Calculated properties

r²SCAN predicts that the (10-14) surface plane of scandium niobium carbide ScNbC2 [R-3m, #166] (remark: on (10−14), next to C) has an energy of H2's fragments side by side in r2SCAN of -1.17 eV.
r²SCAN predicts that the (210) surface of FeB-type HfSi [Pnma] (remark: on (210), next to Hf and Si) has an energy of H2's fragments side by side in r2SCAN of 0.02 eV.
r²SCAN gives the (100) surface of Ag3GeTe4 [Pm-3m] (remark: on the AgGeTe2 side of (100), next to Ge and Te) an energy of H2's fragments side by side in r2SCAN of 0.51 eV.
r²SCAN gives the (01-15) surface plane of dysprosium selenide Dy3Se2 [R-3m, #166] (remark: on (01−15), next to Dy) an energy of H2's fragments side by side in r2SCAN of -2.15 eV.
r²SCAN predicts that the (0001) surface plane of Rh-In compound Rh2In3 [P-3m1, #164] (remark: on (0001), next to Rh) has an energy of H2's fragments side by side in r2SCAN of -0.69 eV.
r²SCAN gives the (111) surface plane of titanium gallium oxide Ti6Ga2O [Fm-3m, #225] (remark: on (111), next to Ti) an energy of H2's fragments side by side in r2SCAN of -2.76 eV.
r²SCAN gives the (001) surface plane of lanthanum aluminum nitride La9Al3N2 [P4/mmm, #123] (remark: on the La side of (001), next to La) an energy of H2's fragments side by side in r2SCAN of -1.88 eV.
r²SCAN gives the (311) surface plane of Y-Rh compound YRh2 [Fd-3m, #227] (remark: on (311), next to Rh and Y) an energy of H2's fragments side by side in r2SCAN of -1.83 eV.
r²SCAN gives the (0001) surface of LaRh3 [R-3m] (remark: on (0001), next to Rh) an energy of H2's fragments side by side in r2SCAN of -1.56 eV.
r²SCAN predicts that the (111) surface plane of scandium magnesium oxide Sc6Mg2O [Fm-3m, #225] (remark: on (111), nearest to Mg and Sc) has an energy of H2's fragments side by side in r2SCAN of -2.02 eV.
r²SCAN gives the (10-14) surface of SrGaGe [P63/mmc] (remark: on (10−14), next to Ga, Ge and Sr) an energy of H2's fragments side by side in r2SCAN of -0.32 eV.
r²SCAN predicts that the (100) surface plane of yttrium gallium oxide Y3GaO [Pnma, #62] (remark: on (100), next to Y) has an energy of H2's fragments side by side in r2SCAN of -2.01 eV.